crystal & symmetry & case & method & average nearest-neighbor distance [angstrom] & film thickness (nucleus to nucleus) [angstrom] & closest atom–atom distance [angstrom] \\
\hline
Cs2TaI6 & Fm-3m & (111) surface, 19.7 Å film & DFT (r2SCAN) & 3.076 & 16.66 & 2.793 \\
Ruddlesden-Popper Ba2ZrO4 & I4/mmm & (100) surface, 10.4 Å film & hybrid DFT (HSE06) & 2.229 & 8.436 & 1.983 \\